Calculated properties

1. the reaction COH* → CO* + H* on Ru/Si-terminated CsCl-type RuSi(110): r2SCAN+rVV10//rev-vdW-DF2 (remark: not checked against measurements) reaction energy (each species adsorbed separately) -1.32 eV
2. amorphous indium gallium zinc oxide with an atomic ratio of In:Ga:Zn = 1:3:6, O atom (bonded to 1 Ga and 3 Zn; 2.01 Å from the defect) at an O vacancy (charge +2; the missing O was bonded to 1 Ga and 2 Zn; nearest metals Zn at 1.9 Å, Ga at 2.4 Å, Zn at 2.5 Å, Ga at 2.8 Å and Zn at 3.6 Å): LAK on r2SCAN geometries (remark: such values missed their lab check; a learned potential made the glass) quadrupole coupling C_Q of ¹⁷O 4.54 MHz